Computed values

compound & space group & system & theory & carbon-13 contact hyperfine coupling [MHz] & b(¹³C) (where A∥ = a + 2b) [MHz] & atomic spin population (Voronoi partitioning) [electrons] & s contribution to the site's PAW-sphere spin magnetisation [electrons] & atomic p spin population ρp (PAW sphere) [electrons] \\
\hline
4H-SiC & P63mc & F on C's site next to N on C's site, 4H polytype, charge -1, spin 1/2, on the hexagonal site of C and the quasi-cubic site of C, about C1 symmetry, nucleus: C with 4 Si at 1.88 to 1.93 Å, 1.93 Å from the atom with the most spin & HSE & 25.7 & 2.86 & 0.040 & 0.004 & 0.012 \\